Calculations on an orthorhombic CoPt<sub>5</sub>(010) slab in Cmmm (thickness t = 17.4 Å) with DFT-HSE06 (remark: doubtful: it includes the strain energy of another functional's geometry) yield a surface energy of 1.94 J/m².